When Fe2CoNi [No. 47] is calculated with DFT-LDA, the longest Fe–neighbour distance in the first coordination sphere is 2.473 Å.
We ran DFT (PBEsol) on RuFe [No. 8] ((001)-plane biaxial strain: -1%) (remark: doubtful) and found that its longest Fe–neighbour distance in the first coordination sphere is 2.647 Å and its strain perpendicular to the (001) plane is 0.878 %.
We ran DFT (PBEsol) on FePtNi6 [No. 25] and found that its longest Fe–neighbour distance in the first coordination sphere is 2.517 Å.
We ran DFT (PBE) on Fe2OF3 [No. 63] ((001)-plane biaxial strain: +1%) (remark: not the ground state) and found that its longest Fe–neighbour distance in the first coordination sphere is 2.174 Å and its strain perpendicular to the (001) plane is -0.919 %.
We ran r2SCAN meta-GGA on berthierite (FeSb2S4) ((001)-plane biaxial strain: +2.4%) and found that its longest Fe–neighbour distance in the first coordination sphere is 2.421 Å and its strain perpendicular to the (001) plane is -2.122 %.
We ran DFT (PBEsol) on Fe3Co5 [No. 38] ((001)-plane biaxial strain: -1.2%) and found that its longest Fe–neighbour distance in the first coordination sphere is 2.516 Å and its strain perpendicular to the (001) plane is 1.427 %.
When Fe5Pt3Ni4 [No. 6] ((001)-plane biaxial strain: +1.2%) is calculated with DFT (PBEsol), the longest Fe–neighbour distance in the first coordination sphere is 2.711 Å and the strain perpendicular to the (001) plane is -0.885 %.
When NiFe [Fmmm] (+2% uniaxial strain along [100]) is calculated with DFT (PBEsol), the longest Fe–neighbour distance in the first coordination sphere is 2.651 Å and the avg. transverse strain ε_T is -0.619 %.
We ran DFT (PBEsol) on SrFe2ZrO6 [Imm2] (-0.5% biaxial strain in the (001) plane) and found that its longest Fe–neighbour distance in the first coordination sphere is 2.061 Å and its strain perpendicular to the (001) plane is 0.404 %.
When Fe5Co2 [Fmmm] (-2.4% biaxial strain in the (001) plane) is calculated with DFT (PBE), the longest Fe–neighbour distance in the first coordination sphere is 2.481 Å and the strain perpendicular to the (001) plane is 1.601 %.
When AgFeF4 [No. 65] is calculated with DFT (PBEsol), the longest Fe–neighbour distance in the first coordination sphere is 2.014 Å.
We ran DFT (PBEsol) on Cr3Fe3GaBi [No. 6] (uniaxially strained by -1.5% along [100]) (remark: doubtful) and found that its longest Fe–neighbour distance in the first coordination sphere is 3.063 Å and its avg. transverse strain ε_T is 0.772 %.
We ran DFT (PBE) on FeNiSi2 [No. 4] ((001)-plane biaxial strain: -3%) and found that its longest Fe–neighbour distance in the first coordination sphere is 2.848 Å and its strain perpendicular to the (001) plane is 2.783 %.
We ran DFT (PBE) on MnFePt2Ni4 [No. 12] (uniaxially strained by +0.75% along [001]) and found that its longest Fe–neighbour distance in the first coordination sphere is 2.658 Å and its avg. transverse strain ε_T is -0.208 %.
When Fe8Co5Pd3 [No. 35] ((001)-plane biaxial strain: -3%) is calculated with DFT (PBE), the longest Fe–neighbour distance in the first coordination sphere is 3.087 Å and the strain perpendicular to the (001) plane is 3.256 %.
We ran DFT (PBEsol) on FeCoB [No. 46] ((001)-plane biaxial strain: +0.75%) and found that its longest Fe–neighbour distance in the first coordination sphere is 2.657 Å and its strain perpendicular to the (001) plane is -0.609 %.
We ran DFT-LDA on Mn2FeCo [No. 47] ((001)-plane biaxial strain: +0.5%) and found that its longest Fe–neighbour distance in the first coordination sphere is 2.778 Å and its strain perpendicular to the (001) plane is -0.379 %.
When FeCoPt2 [No. 65] is calculated with r2SCAN meta-GGA, the longest Fe–neighbour distance in the first coordination sphere is 2.709 Å.
When CrFeCl4 [No. 8] ((001)-plane biaxial strain: -1.2%) is calculated with rev-vdW-DF2, the longest Fe–neighbour distance in the first coordination sphere is 2.487 Å and the strain perpendicular to the (001) plane is 0.873 %.
When Mn2FePtNi4 [No. 25] ((010)-plane biaxial strain: +3%) is calculated with DFT (PBEsol), the longest Fe–neighbour distance in the first coordination sphere is 2.667 Å and the strain perpendicular to the (010) plane is -3.609 %.
We ran DFT (PBE) on MnFe2Pd2Ni7 [Pmm2] and found that its longest Fe–neighbour distance in the first coordination sphere is 2.618 Å.
When barium iron niobate [No. 38] ((001)-plane biaxial strain: -0.5%) is calculated with DFT (PBE), the longest Fe–neighbour distance in the first coordination sphere is 2.249 Å and the strain perpendicular to the (001) plane is 0.284 %.
When MnFeCo2Ni4 [No. 25] ((010)-plane biaxial strain: +0.5%) is calculated with DFT (PBE), the longest Fe–neighbour distance in the first coordination sphere is 2.515 Å and the strain perpendicular to the (010) plane is -0.610 %.
When FeCo2NiB4 [No. 38] (uniaxially strained by -1.2% along [001]) is calculated with DFT (PBEsol), the longest Fe–neighbour distance in the first coordination sphere is 2.105 Å and the avg. transverse strain ε_T is 0.391 %.